Calculated properties

## Cr₃Ta₂B₄ (space group C2/m, no. 12)
r2SCAN meta-GGA results
formation energy: -0.48 eV/atom

## HfCa₆Se₈ (space group Fm3̄m, no. 225)
r2SCAN+rVV10 results
formation energy: -2.17 eV/atom